Simulation summary

a-InGaZnO (In:Ga:Zn = 1:1:4), O atom (bonded to 1 Ga and 3 Zn; 2.86 Å from the defect) at interstitial H (charge -1; as a hydroxyl; nearest metals Zn at 2.3 Å, Zn at 2.5 Å, Zn at 2.5 Å, Zn at 2.6 Å and Zn at 2.9 Å) by r²SCAN (remark: such values missed their lab check; a learned potential made the glass; metals trap two of the electrons, and in HSE06 such forms are almost never as stable as charge +1; includes a lasting rearrangement of the glass) -> ¹⁷O quadrupole coupling constant (C_Q) -2.82 MHz, η_Q 0.51
C_O near the a-HfO2/a-InGaZnO4 interface, 1.0 Å into the amorphous InGaZnO4 from interface 2 by r²SCAN (remark: one site in one model; one charge is only metastable; the glass itself may hold the carrier; includes a wider rearrangement of the stack; the same calculation in HSE06 missed its lab check) -> thermodynamic transition level ε(+6/+4) relative to the valence band maximum of amorphous InGaZnO4 1.86 eV, thermodynamic transition level ε(+3/+2) relative to the valence band maximum of amorphous InGaZnO4 1.94 eV, thermodynamic transition level ε(+2/+1) relative to the valence band maximum of amorphous InGaZnO4 2.28 eV, thermodynamic transition level ε(+1/0) relative to the valence band maximum of amorphous InGaZnO4 2.14 eV
MgZnSe2 (P-4m2), Li_i, an ordered alloy, in the growth that favours it most, with chemical potentials relative to the elements of -1.3 eV for Li by r2SCAN+rVV10 with HSE06 band edges + a hydrogenic model with r2SCAN's band mass (remark: a lower state may be missing; not checked against measurements) -> formation energy at the VBM for charge state 0 1.49 eV
second transition state in the aqueous oxidation of the Si-C bond of Si(OH)2F-CH2SiH3 (a cluster model of SiC or SiCO) by H2O2 with F⁻, 3 further explicit waters, etchant at 1 mol/L, its parts already together, multistep oxidation; at this point: C-O forms, Si-C breaks, O-O breaks and H transfer by B3LYP-D4/C-PCM -> Si(central)–C(leaving) bond length 2.066 angstrom, imaginary frequency magnitude 630 1/cm
the reaction IrCl(CO)3* → IrCl(CO)2* + CO* on Ir(111) precovered with 15.5 Zn per nm², 1.03 nm² cell by r2SCAN+rVV10//rev-vdW-DF2 (remark: the same calculation in rev-vdW-DF2 missed its lab check on clean surfaces' barriers; it may split as it lands; the barrier may be too high, as the path starts above the reactants' lowest state; the path may rise further; only an estimate, as no saddle converged; further bonds break past the saddle) -> activation energy from the adsorbed reactant 1.61 eV
adsorbate-free TiN(100), ordered monolayer of the phosphonic acid C18H39O3P (R-PO(OH)2 → RPO3H* + ½ H2, R = octadecyl) by optB88-vdW on rev-vdW-DF2 geometries (remark: not checked against measurements; a small difference, which magnifies errors) -> reaction energy ΔE_r per molecule inserted into the monolayer (from 3.20 to 3.74 molecules/nm², negative if downhill) -5.5 eV, reaction energy ΔE_r per molecule inserted into the monolayer (from 3.74 to 4.48 molecules/nm², negative if downhill) -6.0 eV
w-aluminum nitride, Tc_Al, net spin 5 μB at charge -1 and 4 μB at charge -2 by HSE (remark: such energies were too low in their lab check) -> vertical photoionization energy for electron emission from charge state -2 1.29 eV, vertical luminescence energy for valence-band hole capture, initial defect charge -2 4.30 eV
yttrium aluminum garnet (YAG), Co_Y by r²SCAN -> Co–O nearest-neighbour bond length for charge 0 2.05 angstrom, off-center displacement of Co (charge state 0) 0.38 angstrom, Co–O nearest-neighbour bond length for charge -2 2.10 angstrom, off-center displacement of Co (charge state -2) 0.62 angstrom
amorphous Ga-Zn oxide (Ga:Zn = 1:1), Ga atom (bonded to 4 O; 3.28 Å from the defect) at an O vacancy (charge 0; the missing O was bonded to 1 Ga and 2 Zn; nearest metals Ga at 1.5 Å, Zn at 1.8 Å, Zn at 2.1 Å, Ga at 2.8 Å and Ga at 3.3 Å) by r²SCAN (remark: such values missed their lab check; a learned potential made the glass; the sign means little, as η is near 1) -> C_Q (e²qQ/h) of ⁷¹Ga -11.6 MHz, η_Q 0.92
reaction Ru(C2H5)Cp(CO)2* → RuCp(CO)2* + C2H5* on Ru(10-15) precovered with 8.9 NH per nm², 1.69 nm² cell by r2SCAN+rVV10//rev-vdW-DF2 (remark: the same calculation in rev-vdW-DF2 missed its lab check on clean surfaces' barriers; it binds differently on the clean surface) -> ΔE_TS relative to the clean surface (gas-phase reference for both) 2.53 eV
amorphous Ta2O5 with a surface OH density of 4.7 nm⁻², surface O atom (bonded to H and Ta, and to Al of the adsorbate; 1.0 Å below the adsorbate-free surface's top heavy atom) beside the adsorbed product of the step O-AlMe(OiPr)* + H2O → O-Al(OH)(OiPr)* + CH4 (earlier: AlMe2(OiPr) monomer binds at O-H and loses Me as CH4), coverage 0.79 per nm² by PBEsol ΔSCF on r2SCAN+rVV10 geometries (remark: its lab check passed, but had no case like this; one small patch, and a learned potential made the glass; the surface is metastable, as it has a lower form; the product may have lower forms) -> O 1s core-level binding energy (CLBE, from the surface's pre-adsorption vacuum level, aligned to one measured peak) 536.99 eV, O 1s relative binding energy (substrate line set to zero) 1.65 eV
isolated slab with 8 metal-atom layers built from bulk non-polar Pbcn Hf0.5Zr0.5O2 in the (101) orientation, indexed on a 4.9 × 5.7 × 5.2 Å cell, Hf and Zr in alternate planes, bare by one-shot HSE06 on r2SCAN+rVV10 orbitals and geometries (remark: this method missed its lab check; it may have no barrier to the lower form; only metastable; the k-mesh can miss a band edge) -> ionisation energy from the bulk band edge (face with the lower vacuum level) 7.96 eV
ruthenium aluminide (Pm-3m), zinc atoms randomly occupying ruthenium lattice sites, 2.8 per 100 lattice sites, or 6% of the Ru sites, atoms at rest, averaged over directions by LDA + Kubo-Greenwood on PBEsol geometries -> residual (zero-temperature) resistivity 17.4 μΩ cm, ρ_res/c (c = defect concentration) 6.1 μΩ cm per % of sites
amorphous-phase In2O3, In atom (bonded to 5 O; 3.94 Å from the defect) at an O vacancy holding two H (charge 0; as two H on metals; the missing O was bonded to 4 In; nearest metals In at 2.1 Å, In at 2.2 Å, In at 2.4 Å, In at 2.9 Å and In at 3.9 Å) by r²SCAN (remark: such values missed their lab check, which had only other elements; a learned potential made the glass; the sign means little, as η is near 1) -> quadrupole coupling constant C_Q of ¹¹⁵In -162 MHz, η_Q 0.95
SiBCN (amorphous, 8 at% H, model formula Si28B24N54C8H10), reaction B-N + CH3OH → B-OCH3 + H-N of one molecule with one B-N bond, at one 1.51 Å bond picked as typical, with the attacked B bonded to 2 N and 1 C, and the leaving N to 1 B and 2 Si at angles of 124° and 140° to the bond by PBE0-D3(BJ) on r2SCAN+rVV10 geometries (remark: the glass is a bond-switching model; this glass's gap and easiest reactions may be those of defects) -> computed zone-center band gap of the bare supercell before adding the molecule 3.82 eV, computed HOMO–LUMO gap of the reactant-complex cell at Γ 3.83 eV
O vacancy with added 2 H near the interface of Hf0.5Zr0.5O2/SiO2 on Si(001), 0.1 Å into the amorphous Hf0.5Zr0.5O2 from interface 2, the first interface of SiO2 with Hf0.5Zr0.5O2 by HSE (remark: one site in one model; the defect moves or rebonds away from this site; includes a wider rearrangement of the stack; a lower state of another sort isn't counted; a lower structure may be missing; not checked against measurements) -> binding energy (positive if bound) relative to 2 separate atoms of interstitial H 4.8 Å into the amorphous Hf0.5Zr0.5O2 (Fermi level at the VBM of Si) 0.40 eV, binding energy (positive if bound) relative to 2 separate atoms of interstitial H 4.8 Å into the amorphous Hf0.5Zr0.5O2 (Fermi level at mid-gap of Si) 1.06 eV
silicon carbide (P63mc), magnesium on the silicon sublattice at the Si core of a basal 90° Shockley partial, 4H polytype, Burgers vector 1/3⟨1-100⟩, line along ⟨11-20⟩, glide plane (0001), core structure: glide set, with the double-period reconstruction, one defect per 12.3 Å of line by r²SCAN -> d_min(Mg–X) in bulk, X = any neighboring atom, charge state -2 2.08 angstrom, Löwdin partial charge of Mg in the bulk for the -2 charge state 1.58 e
hafnon (hafnium silicate), (La_Hf + P_Si) complex, charge 0 by r²SCAN -> ⟨q_Bader⟩ over 2 O atoms at 1.4 Å from the defect centre -1.50 e, ⟨q_Bader⟩ over 2 O atoms at 2.5 Å from the defect centre -1.49 e, ⟨q_Bader⟩ over 2 O atoms at 2.8 Å from the defect centre -1.48 e, ⟨q_Bader⟩ over 2 O atoms at 2.9 Å from the defect centre -1.49 e, ⟨q_Bader⟩ over 2 O atoms at 3.8 Å from the defect centre -1.50 e, net Bader charge of one hafnium atom located 4.5 Å from the centre of the defect 2.73 e
monoclinic hafnium oxide (P21/c), (Ca_Hf + H_i) complex, in its lowest form at each charge by HSE (remark: not checked against measurements) -> defect relaxation volume in charge state -1 at E_F = E_VBM 8.2 Å³, relaxation volume ΔV_rel of the -1 charge state, Fermi energy at the conduction band edge 8.1 Å³, slope of defect formation energy vs. (001) biaxial tensile strain, charge state -1, Fermi level at VBM -187 meV/%, first derivative of the defect formation energy with respect to tensile strain, [100] uniaxial stress, q = -1, Fermi level pinned at the top of the valence band -114 meV/%
amorphous In-Ga oxide (In:Ga = 1:2), O atom (bonded to 2 In and 1 Ga; 2.47 Å from the defect) at an O vacancy (charge +2; the missing O was bonded to 2 In and 1 Ga; nearest metals Ga at 2.2 Å, In at 2.5 Å, Ga at 2.5 Å, In at 2.9 Å and In at 3.5 Å) by HSE06 on r2SCAN geometries (remark: such values missed their lab check; a learned potential made the glass) -> ¹⁷O quadrupole coupling constant (C_Q) 5.93 MHz
SiH3Cl* → SiH2Cl* + H* on Ni/Si-terminated NiSi(111) with 1.9 acac per nm², 1.54 nm² cell, acac: acetylacetonate by RPBE//rev-vdW-DF2 (remark: not checked against measurements) -> surface reaction energy ΔE, each adsorbate in its own cell -0.79 eV
a-InGaZnO (In:Ga:Zn = 3:2:1), In atom (bonded to 5 O; 3.47 Å from the defect) at interstitial H (charge -1; as H on metal; nearest metals In at 1.8 Å, Ga at 2.5 Å, Zn at 2.7 Å, In at 3.0 Å and Ga at 3.1 Å) by LAK on r2SCAN geometries (remark: such values missed their lab check, which had only other elements; a learned potential made the glass; usually not the lowest form at this charge) -> quadrupole coupling constant C_Q of ¹¹⁵In 256 MHz
Er_Al at the 180° (11-20) domain wall in wurtzite AlN, the armchair inversion boundary, charge 0, one defect per 107 Å² of wall, wall moving held flat by r2SCAN on r2SCAN+rVV10 geometries (remark: not checked against measurements) -> migration barrier for the domain-wall step through the defect, easier direction 1.865 eV, activation energy of the single wall step that crosses the defect, taken in the harder direction 1.865 eV, overall migration barrier of the domain wall past the defect in the easier direction 2.169 eV, largest overall uphill energy for the domain wall to get past the defect, harder of the two directions 2.169 eV, activation energy for motion of an equal area of pristine domain wall 2.048 eV
beta-Ga2O3 (C2/m) containing 1.6×10²¹ rhenium atoms per cubic centimeter in place of 4.17% of its gallium atoms, periodic array of neutral dopants, site beside 6 O, at the undoped r2SCAN lattice, site symmetry m, no spin-orbit coupling by TASK on r2SCAN geometries (remark: not checked against measurements; dopant states pin the Fermi level, so the carrier count is an estimate) -> M_rms·V_cell for dopant scattering of electrons (q = 0.67 Å⁻¹, states 1.21 eV from E_c) 52 eV Å³